Computed values

formula; case; functional; remark; result
aqueous-phase reaction of Sc(OH)₂(NHScF(OH)(H₂O))(H₂O) with HCl to give Sc(OH)₂(NH₂)(H₂O) and ScFCl(OH)(H₂O); 1 M in pure H2O, no dissociation, no explicit solvent waters; LC-ωPBE-D3(BJ)/SMD//B3LYP-D4; checked against only a few measurements; free energy of reaction ΔG_r (T = 25 °C) -109.3 kJ mol⁻¹
solution-phase reaction HBr + Se(GeH₃)(GeH₂OH) → SeH(GeH₃) + GeH₂Br(OH) (solvent: water); 1 M in pure H2O, no dissociation, no explicit solvent waters; ωB97M-V/C-PCM//B3LYP-D4; checked against only a few measurements; free energy of reaction ΔG_r (T = 25 °C) -25.5 kJ mol⁻¹
SiF₃(Ge(SiH₃)₃) + H₂O → SiF₃(OH) + GeH(SiH₃)₃ (in water); 1 M in pure H2O, no dissociation, no explicit solvent waters; r2SCAN-D4/SMD//B3LYP-D4; checked against only a few measurements; free energy of reaction ΔG_r (T = 25 °C) -94.8 kJ mol⁻¹
aqueous reaction H3PO4 + Y(OH)2(OYF2(H2O))(H2O) → YF2(OP(O)(OH)2)(H2O) + Y(OH)3(H2O); 1 M in pure H2O, no dissociation, no explicit solvent waters; ωB97M-V/SMD//B3LYP-D4; checked against only a few measurements; "free energy of reaction ΔG_r (T = 25 °C) -25.3 kJ mol⁻¹; electronic reaction energy -21.8 kJ mol⁻¹"
formation of Ti(OH)₃(OC(O)(CH₃)) and Ti(OH)₄ from Ti(OH)₃(OTi(OH)₃) and CH₃COOH in water; 1 M in pure H2O, no dissociation, no explicit solvent waters; r2SCAN-D4/SMD//B3LYP-D4; checked against only a few measurements; free energy of reaction ΔG_r (T = 25 °C) 23.4 kJ mol⁻¹
the aqueous reaction CH3C(O)OOH + Si(OH)3(PH2) → CH3COOH + Si(OH)3(OPH2); undissociated molecules at 1 mol/L in pure water, no explicit solvent; LC-ωPBE-D3(BJ)/SMD//B3LYP-D4; checked against only a few measurements; free energy of reaction ΔG_r (T = 25 °C) -401.5 kJ mol⁻¹
solution-phase reaction H₂O₂ + Si(OH)₂(NHSiH₃)(CH₂SiH₃) → SiH₃(NH₂) + Si(OH)₂(OOH)(CH₂SiH₃) (solvent: water); 1 M in pure H2O, no dissociation, no explicit solvent waters; LC-ωPBE-D3(BJ)/SMD//B3LYP-D4; checked against only a few measurements; free energy of reaction ΔG_r (T = 25 °C) -8.4 kJ mol⁻¹
solution-phase reaction SiF₃(SiH₃) + HOCl → HCl + SiF₃(OSiH₃) (solvent: water); 1 M in pure H2O, no dissociation, no explicit solvent waters; r2SCAN-D4/SMD//B3LYP-D4; checked against only a few measurements; free energy of reaction ΔG_r (T = 25 °C) -444.6 kJ mol⁻¹
solution-phase reaction H₃PO₄ + Hf(OH)₃(NHHfF₃) → P(O)(OH)₂(OHfF₃) + Hf(OH)₃(NH₂) (solvent: water); 1 M in pure H2O, no dissociation, no explicit solvent waters; DLPNO-CCSD(T)/CBS//B3LYP-D4 plus ωB97M-V/SMD solvation; checked against only a few measurements; free energy of reaction ΔG_r (T = 25 °C) -66.2 kJ mol⁻¹
solution-phase reaction HF + SiF₃(NHSiF₃) → SiF₄ + SiF₃(NH₂) (solvent: water); 1 M in pure H2O, no dissociation, no explicit solvent waters; ωB97M-V/C-PCM//B3LYP-D4; checked against only a few measurements; free energy of reaction ΔG_r (T = 25 °C) -66.3 kJ mol⁻¹
solution-phase reaction SiF₃(SiH₂PH₂) + H₂O₂ → SiF₃(OSiH₂PH₂) + H₂O (solvent: water); 1 M in pure H2O, no dissociation, no explicit solvent waters; PBE0-D3(BJ)/SMD//B3LYP-D4; checked against only a few measurements; free energy of reaction ΔG_r (T = 25 °C) -512.5 kJ mol⁻¹
solution-phase reaction Br₂ + Cd(OH)(SH)(H₂O)₂ → SHBr + CdBr(OH)(H₂O)₂ (solvent: water); 1 M in pure H2O, no dissociation, no explicit solvent waters; ωB97M-V/SMD//B3LYP-D4; checked against only a few measurements; "free energy of reaction ΔG_r (T = 25 °C) -94.4 kJ mol⁻¹; electronic reaction energy -97.2 kJ mol⁻¹"